Relaxed structures from a DFT study of AlF3 adsorbed on Al/Ru-terminated RuAl(110)

They can include metastable forms and reference structures, such as a clean host or a free molecule. Learned potentials proposed many of the starting structures, and made any amorphous part.

A slab (Al33F3Ru32), relaxed in rev-vdW-DF2 with the first 32 atoms held:
68
Lattice="10.3674 0 0 -3.4558 9.7744 0 0 0 22.5" pbc="T T F"
Ru 0.864 1.222 6
Al 3.456 1.222 6
Ru 6.048 1.222 6
Al 8.639 1.222 6
Al 0 3.665 6
Ru 2.592 3.665 6
Al 5.184 3.665 6
Ru 7.776 3.665 6
Ru -0.864 6.109 6
Al 1.728 6.109 6
Ru 4.32 6.109 6
Al 6.912 6.109 6
Al -1.728 8.553 6
Ru 0.864 8.553 6
Al 3.456 8.553 6
Ru 6.048 8.553 6
Al 0 0 8.116
Ru 2.592 0 8.116
Al 5.184 0 8.116
Ru 7.776 0 8.116
Ru -0.864 2.444 8.116
Al 1.728 2.444 8.116
Ru 4.32 2.444 8.116
Al 6.912 2.444 8.116
Al -1.728 4.887 8.116
Ru 0.864 4.887 8.116
Al 3.456 4.887 8.116
Ru 6.048 4.887 8.116
Ru -2.592 7.331 8.116
Al 0 7.331 8.116
Ru 2.592 7.331 8.116
Al 5.184 7.331 8.116
Ru 0.878 1.22 10.213
Al 3.468 1.235 10.216
Ru 6.061 1.218 10.209
Al 8.656 1.221 10.206
Al 5.166 3.643 10.155
Al -0.001 3.661 10.205
Ru 2.585 3.672 10.21
Ru 7.777 3.659 10.209
Ru -0.866 6.107 10.211
Al 1.726 6.112 10.206
Al 6.925 6.127 10.24
Al -1.737 8.544 10.219
Al 3.455 8.548 10.192
Ru 6.043 8.538 10.244
Ru 0.859 8.562 10.209
Ru 4.33 6.115 10.252
Ru 2.595 0.015 12.285
Ru 7.752 0 12.268
Al 10.359 0.004 12.335
Al 5.157 0.053 12.345
Ru -0.835 2.449 12.302
Al 1.765 2.448 12.346
Ru 4.363 2.516 12.303
Ru 6.026 4.826 12.282
Ru 0.84 4.879 12.292
Al 3.41 4.919 12.346
Al 8.609 4.872 12.323
Al 0.001 7.329 12.335
Ru 2.552 7.381 12.277
Al 6.953 2.425 12.358
Ru -2.557 7.347 12.365
Al 5.155 7.325 12.473
F 5.158 7.189 14.405
Al 6.48 5.954 14.523
F 7.825 7.044 14.665
F 6.302 4.997 15.871

A slab (Al33F3Ru32), relaxed in rev-vdW-DF2 with the first 32 atoms held:
68
Lattice="10.3674 0 0 -3.4558 9.7744 0 0 0 22.5" pbc="T T F"
Ru 0.864 1.222 6
Al 3.456 1.222 6
Ru 6.048 1.222 6
Al 8.639 1.222 6
Al 0 3.665 6
Ru 2.592 3.665 6
Al 5.184 3.665 6
Ru 7.776 3.665 6
Ru -0.864 6.109 6
Al 1.728 6.109 6
Ru 4.32 6.109 6
Al 6.912 6.109 6
Al -1.728 8.553 6
Ru 0.864 8.553 6
Al 3.456 8.553 6
Ru 6.048 8.553 6
Al 0 0 8.116
Ru 2.592 0 8.116
Al 5.184 0 8.116
Ru 7.776 0 8.116
Ru -0.864 2.444 8.116
Al 1.728 2.444 8.116
Ru 4.32 2.444 8.116
Al 6.912 2.444 8.116
Al -1.728 4.887 8.116
Ru 0.864 4.887 8.116
Al 3.456 4.887 8.116
Ru 6.048 4.887 8.116
Ru -2.592 7.331 8.116
Al 0 7.331 8.116
Ru 2.592 7.331 8.116
Al 5.184 7.331 8.116
Al 3.43 1.136 10.146
Al 5.256 3.719 10.146
Ru 0.859 1.242 10.237
Ru 6.048 1.221 10.219
Al 8.636 1.202 10.198
Al 0.016 3.667 10.199
Ru 7.802 3.656 10.21
Ru -0.868 6.112 10.204
Al 1.732 6.093 10.199
Ru 4.299 6.107 10.237
Al 6.908 6.104 10.213
Ru 0.882 8.531 10.21
Ru 6.056 8.547 10.212
Al -1.724 8.558 10.213
Al 3.473 8.563 10.198
Ru 2.633 3.635 10.379
Ru 4.233 2.506 12.127
Ru 7.759 0.012 12.309
Al 10.357 0.001 12.339
Ru 9.432 2.444 12.271
Ru 0.828 4.912 12.264
Ru 6.051 4.886 12.305
Al 5.179 7.341 12.339
Ru 7.763 7.34 12.293
Ru 2.568 7.397 12.272
Ru -0.861 9.772 12.305
Al 5.153 0.064 12.351
Al 6.841 2.452 12.351
Al 8.625 4.904 12.35
Al -0.021 7.339 12.351
Al 1.609 2.407 12.585
Al 3.451 5.01 12.584
F 1.918 2.502 14.492
Al 3.691 2.884 14.507
F 3.464 4.684 14.491
F 4.386 2.391 15.93

A slab (Al33F3Ru32), relaxed in rev-vdW-DF2 with the first 32 atoms held:
68
Lattice="10.3674 0 0 -3.4558 9.7744 0 0 0 22.5" pbc="T T F"
Ru 0.864 1.222 6
Al 3.456 1.222 6
Ru 6.048 1.222 6
Al 8.639 1.222 6
Al 0 3.665 6
Ru 2.592 3.665 6
Al 5.184 3.665 6
Ru 7.776 3.665 6
Ru -0.864 6.109 6
Al 1.728 6.109 6
Ru 4.32 6.109 6
Al 6.912 6.109 6
Al -1.728 8.553 6
Ru 0.864 8.553 6
Al 3.456 8.553 6
Ru 6.048 8.553 6
Al 0 0 8.116
Ru 2.592 0 8.116
Al 5.184 0 8.116
Ru 7.776 0 8.116
Ru -0.864 2.444 8.116
Al 1.728 2.444 8.116
Ru 4.32 2.444 8.116
Al 6.912 2.444 8.116
Al -1.728 4.887 8.116
Ru 0.864 4.887 8.116
Al 3.456 4.887 8.116
Ru 6.048 4.887 8.116
Ru -2.592 7.331 8.116
Al 0 7.331 8.116
Ru 2.592 7.331 8.116
Al 5.184 7.331 8.116
Ru 0.858 1.232 10.209
Al 3.454 1.216 10.192
Ru 6.042 1.208 10.244
Al 8.63 1.212 10.219
Al 0.012 3.679 10.216
Ru 2.605 3.662 10.209
Al 5.201 3.666 10.206
Ru 7.79 3.663 10.213
Ru -0.872 6.117 10.209
Al 1.71 6.087 10.157
Ru 4.32 6.103 10.209
Al 6.91 6.104 10.204
Al -1.729 8.556 10.206
Al 3.471 8.571 10.239
Ru 6.046 8.551 10.211
Ru 0.876 8.557 10.254
Al 0.001 -0.001 12.335
Ru 2.553 0.05 12.278
Ru 4.297 2.446 12.267
Al 6.904 2.448 12.334
Ru -0.861 2.459 12.285
Al 1.702 2.496 12.345
Al -1.692 4.893 12.345
Ru 6.076 4.893 12.303
Ru 0.906 4.959 12.304
Ru 2.571 7.274 12.282
Al 5.153 7.316 12.323
Ru 7.751 7.323 12.291
Al -0.046 7.363 12.346
Ru 7.81 0.015 12.366
Al 3.496 4.87 12.358
Al 1.699 9.772 12.475
F 1.706 9.639 14.406
Al 3.027 8.403 14.525
F 4.373 9.492 14.67
F 2.844 7.447 15.871

A slab (Al33F3Ru32), relaxed in rev-vdW-DF2 with the first 32 atoms held:
68
Lattice="10.3674 0 0 -3.4558 9.7744 0 0 0 22.5" pbc="T T F"
Ru 0.864 1.222 6
Al 3.456 1.222 6
Ru 6.048 1.222 6
Al 8.639 1.222 6
Al 0 3.665 6
Ru 2.592 3.665 6
Al 5.184 3.665 6
Ru 7.776 3.665 6
Ru -0.864 6.109 6
Al 1.728 6.109 6
Ru 4.32 6.109 6
Al 6.912 6.109 6
Al -1.728 8.553 6
Ru 0.864 8.553 6
Al 3.456 8.553 6
Ru 6.048 8.553 6
Al 0 0 8.116
Ru 2.592 0 8.116
Al 5.184 0 8.116
Ru 7.776 0 8.116
Ru -0.864 2.444 8.116
Al 1.728 2.444 8.116
Ru 4.32 2.444 8.116
Al 6.912 2.444 8.116
Al -1.728 4.887 8.116
Ru 0.864 4.887 8.116
Al 3.456 4.887 8.116
Ru 6.048 4.887 8.116
Ru -2.592 7.331 8.116
Al 0 7.331 8.116
Ru 2.592 7.331 8.116
Al 5.184 7.331 8.116
Ru 0.862 1.221 10.211
Al 3.454 1.225 10.206
Al 8.654 1.24 10.239
Al -0.01 3.657 10.219
Ru 2.586 3.675 10.209
Al 5.182 3.661 10.192
Ru 7.77 3.651 10.244
Ru -0.851 6.107 10.213
Al 1.739 6.122 10.216
Ru 4.332 6.106 10.209
Al 6.928 6.109 10.206
Al -1.729 8.549 10.205
Al 3.438 8.53 10.156
Ru 6.048 8.546 10.209
Ru 0.856 8.56 10.209
Ru 6.059 1.227 10.254
Al 5.138 0.032 12.347
Al 1.728 2.443 12.336
Ru 4.28 2.494 12.277
Ru 0.866 4.903 12.285
Al 3.429 4.94 12.345
Ru 6.024 4.889 12.268
Al 8.632 4.891 12.334
Ru -2.564 7.336 12.302
Al 0.036 7.337 12.345
Ru 2.634 7.404 12.303
Ru 4.3 9.716 12.281
Ru -0.888 9.767 12.291
Al 6.882 9.759 12.322
Ru -0.83 2.458 12.366
Al 5.224 7.313 12.358
Al 6.883 2.44 12.475
F 6.885 2.3 14.405
Al 8.21 1.066 14.523
F 9.55 2.162 14.668
F 8.036 0.104 15.867

A slab (Al33F3Ru32), relaxed in rev-vdW-DF2 with the first 32 atoms held:
68
Lattice="10.3674 0 0 -3.4558 9.7744 0 0 0 22.5" pbc="T T F"
Ru 0.864 1.222 6
Al 3.456 1.222 6
Ru 6.048 1.222 6
Al 8.639 1.222 6
Al 0 3.665 6
Ru 2.592 3.665 6
Al 5.184 3.665 6
Ru 7.776 3.665 6
Ru -0.864 6.109 6
Al 1.728 6.109 6
Ru 4.32 6.109 6
Al 6.912 6.109 6
Al -1.728 8.553 6
Ru 0.864 8.553 6
Al 3.456 8.553 6
Ru 6.048 8.553 6
Al 0 0 8.116
Ru 2.592 0 8.116
Al 5.184 0 8.116
Ru 7.776 0 8.116
Ru -0.864 2.444 8.116
Al 1.728 2.444 8.116
Ru 4.32 2.444 8.116
Al 6.912 2.444 8.116
Al -1.728 4.887 8.116
Ru 0.864 4.887 8.116
Al 3.456 4.887 8.116
Ru 6.048 4.887 8.116
Ru -2.592 7.331 8.116
Al 0 7.331 8.116
Ru 2.592 7.331 8.116
Al 5.184 7.331 8.116
Ru 0.853 1.226 10.209
Al 3.446 1.205 10.216
Ru 6.036 1.224 10.209
Al 8.635 1.22 10.206
Al 0.004 3.669 10.205
Ru 2.599 3.652 10.213
Al 5.19 3.678 10.22
Ru 7.777 3.666 10.211
Ru -0.858 6.111 10.209
Al 1.733 6.092 10.205
Ru 4.331 6.12 10.244
Al 6.899 6.088 10.239
Ru 0.872 8.541 10.209
Al -1.713 8.576 10.158
Al 3.46 8.557 10.192
Ru 6.047 8.539 10.255
Al 5.126 0.006 12.345
Ru 7.716 0.02 12.279
Al 10.323 0.031 12.348
Al 1.735 2.407 12.345
Ru 4.306 2.435 12.285
Al 6.913 2.442 12.335
Ru -0.864 2.468 12.29
Al -1.723 4.92 12.322
Ru 0.869 4.858 12.303
Al 3.45 4.892 12.335
Ru -2.544 7.368 12.283
Ru 2.582 7.351 12.266
Ru -0.918 9.709 12.305
Ru 6.045 4.849 12.368
Al 0.03 7.298 12.358
Al 5.177 7.357 12.476
F 5.305 7.396 14.41
Al 6.913 6.566 14.527
F 6.34 4.933 14.672
F 7.755 7.059 15.872
